Simulation summary

clean Cu(111), surface Cu atom (bonded to 9 Cu, and to N of the adsorbate; 0.1 Å above the adsorbate-free surface's top heavy atom) beside intact adsorbed SiH3(NEt2), coverage 1.14 per nm² by PBEsol ΔSCF on r²SCAN+rVV10 geometries (remark: its lab check passed, but had no case like this) -> E_B(Cu 2p3/2) (E_F = 0, calibrated to one experimental line) 932.61 eV, Cu 2p3/2 binding energy shift relative to the substrate peak -0.20 eV